Calculated properties

MgCd2Sn2Se5 (R3m), (11-20) surface, 4.1 Å film by PBEsol → E_surf 0.23 J/m^2
LaZnSi (I-4m2), (100) surface, 8.5 Å film by HISS+SOC (remark: doubtful: it includes the strain energy of another functional's geometry) → E_surf 1.35 J/m^2
PtPdGe (11-20) surface (P3m1, trigonal), 8.1 Å thin film by LDA (remark: doubtful: it includes the strain energy of another functional's geometry) → E_surf 1.80 J/m^2
Ga2NiCa (110) surface (Cmcm, orthorhombic), 11.2 Å thin film by PBEsol → E_surf 1.33 J/m^2
GaMnMg2N4 (110) surface (Pmn2_1, orthorhombic), 8.5 Å thin film by WC (remark: doubtful: it includes the strain energy of another functional's geometry) → E_surf 1.39 J/m^2
RhIrLa2B2N2 (001) surface (P-4m2, tetragonal), 7.5 Å thin film by HSE06 (remark: doubtful: it includes the strain energy of another functional's geometry) → E_surf 0.98 J/m^2
SrSnTeO6 (P312), (11-20) surface, 5.3 Å film by MACE-MPA-0+D3(BJ) (machine-learned potential) → E_surf 1.29 J/m^2
Sc2Au3In (P-3m1), (10-10) surface, 12.3 Å film by HSE06 (remark: doubtful: it includes the strain energy of another functional's geometry) → E_surf 1.19 J/m^2
AlIn4Mg5 (110) surface (P4/mmm, tetragonal), 9.0 Å thin film by PET-OMAD-S (machine-learned potential) → E_surf 0.62 J/m^2
Ni3Pd (11-20) surface (R-3m, rhombohedral), 5.1 Å thin film by r²SCAN → E_surf 2.04 J/m^2
PtNi6Zn2 (C2/m), (100) surface, 7.6 Å film by MACE-MPA-0 (machine-learned potential) → E_surf 2.01 J/m^2
NiB4 (11-20) surface (R-3m, rhombohedral), 10.1 Å thin film by r²SCAN → E_surf 2.37 J/m^2
ZnMoN2 (P63/mmc), (11-20) surface, 7.2 Å film by r2SCAN+rVV10 → E_surf 3.07 J/m^2
ScPd4As2 (P42/mnm), (001) surface, 4.0 Å film by PBEsol → E_surf 1.29 J/m^2
Ag4Au5 (100) surface (I4/mmm, tetragonal), 8.6 Å thin film by HSE06 (remark: doubtful: it includes the strain energy of another functional's geometry) → E_surf 1.04 J/m^2
GaIn5As2Sb4 (100) surface (C2, monoclinic), 20.1 Å thin film by PET-MAD-S 1.6+D3(BJ) (machine-learned potential) → E_surf 0.57 J/m^2
Cd4HgSe2Te3 (R3m), (010) surface, 9.0 Å film by r²SCAN → E_surf 0.24 J/m^2
BiGaSr (110) surface (Pnma, orthorhombic), 8.4 Å thin film by vdW-DF3-opt1 (remark: doubtful: it includes the strain energy of another functional's geometry) → E_surf 0.61 J/m^2
TiTa2Mo3 (P4/mmm), (110) surface, 9.0 Å film by LDA (remark: doubtful: it includes the strain energy of another functional's geometry) → E_surf 2.96 J/m^2
PtRhScY (110) surface (P4mm, tetragonal), 7.0 Å thin film by HSE12s (remark: doubtful: it includes the strain energy of another functional's geometry) → E_surf 1.26 J/m^2
Rh2ThB2C (100) surface (I4/mmm, tetragonal), 3.8 Å thin film by MS-B86bl (remark: doubtful: it includes the strain energy of another functional's geometry) → E_surf 2.11 J/m^2
InRh2Ba (10-10) surface (R-3m, rhombohedral), 4.0 Å thin film by PBEsol → E_surf 1.07 J/m^2
RuPdGa2 (Fm-3m), (110) surface, 4.3 Å film by r2SCAN+SOC (remark: doubtful: it includes the strain energy of another functional's geometry) → E_surf 1.39 J/m^2
Ni5Sc4Ca (110) surface (P4/mmm, tetragonal), 9.0 Å thin film by MACE-MPA-0 (machine-learned potential) → E_surf 0.98 J/m^2